DFT results

GGA-PBEsol run on orthorhombic cadmium monoantimonide in Pbca, no. 61, (001) face, 17.1 Å film finished: calculated electronic band gap = 0.39 eV; vs measured: bulk CdSb (orthorhombic, Pbca): band gap = 0.48 eV
GGA-PBEsol run on monoclinic Sn4Ge3 in C2/m, no. 12, (110) face, 8.0 Å film finished: surface energy γ = 0.49 J/m²